Simulation summary

formula; space group; theory; result
Fe2Ni5Ga; Fmmm, No. 69; DFT-r2SCAN; "modulus of rigidity (G) 83.9 GPa; E-modulus 220 GPa; ν 0.31; mass per unit volume 8.82 g/cc; K 196 GPa; universal anisotropy index A^U 1.2"
BaAg10In2; Fmmm, No. 69; DFT-r2SCAN; "R(450 nm) 73 %; R(550 nm) 77 %; R(633 nm) 81 %; R(650 nm) 81 %"
CaPdPt3B; P6/mmm, No. 191; DFT-r2SCAN; "ε_1 at 633 nm -5.0; imaginary dielectric function ε_2(633 nm) 20"
Li2ZnGeS4; Pc, No. 7; DFT-r2SCAN; second-order elastic constant C46 -0.4 GPa
GaVO4; Cmcm, No. 63; GW (G0W0 from r²SCAN); theoretical band gap 5.36 eV
YZrZn10; Pmmm, No. 47; DFT-r2SCAN; "unscreened Drude plasma energy 3.82 eV; minimum unscreened ħω_p over polarizations 3.57 eV; lowest plasmon excitation energy 12.71 eV; percentage of solar radiation absorbed by an opaque slab 44 %; light transmittance τ_v of a 10 nm layer 20 %; width of the energy range where the principal components of Re ε differ in sign 0.00 eV"
Zr3Rh2Ga4; P-6, No. 174; DFT-r2SCAN; "imaginary dielectric function ε_2 (interband only) at 0.5 eV 37; imaginary dielectric function ε_2 (interband only) at 0.75 eV 36; imaginary dielectric function ε_2 (interband only) at 1 eV 33; imaginary dielectric function ε_2 (interband only) at 1.25 eV 36; imaginary dielectric function ε_2 (interband only) at 1.5 eV 31; imaginary dielectric function ε_2 (interband only) at 2 eV 27"
NaCrNpO6; C2/c; DFT-r2SCAN; "local magnetic moment on Cr 1.49 Bohr magnetons; local magnetic moment on Np 0.23 Bohr magnetons"